[PET-MAD-S 1.6 (machine-learned potential)] InPbSb (indium lead antimonide) (P6_3mc): second-order elastic constant C44 = 24.46 GPa, Poisson's ratio (Hill) = 0.277, longitudinal sound velocity v_l (polycrystalline) = 2.720 km/s, transverse sound velocity v_t of the polycrystalline aggregate = 1.510 km/s, Debye temperature Θ_D from the average sound velocity = 158.0 K
[r²SCAN] Cd2PbSiPAs3 (P1): formation energy per atom = -0.14 eV per atom
[HSE] Al7As5Sb2 (R3m), at 3 GPa (remark: without LO-TO splitting): highest phonon wavenumber at q = 0 (without LO–TO splitting) = 405 cm⁻¹
[GGA-PBEsol] Cu2InGaS4 (copper indium gallium sulfide) (I-4), uniaxial [110] strain of -1.5%: energy difference ΔE with respect to the unstrained lattice = 1.204 meV per atom, uniaxial stress (tension positive) = -1.317 GPa
[MACE-MPA-0 (machine-learned potential)] Mg2Cd3Se2Te3 (Imm2), at 2 GPa: average volume per atom = 31.5 Å^3/atom
[HSE06+D3(BJ)] Nb2O2IBr3 (P1) (remark: without LO-TO splitting): highest phonon wavenumber at q = 0 (without LO–TO splitting) = 535 cm⁻¹
[HSE03] Ti-Zn-In compound Ti3ZnIn2 (P4/mmm): computed E_gap = 0.00 eV
[M05] Sr2CaSe3 (strontium calcium selenide) (P-3m1): computed direct gap E_g,dir = 4.900 eV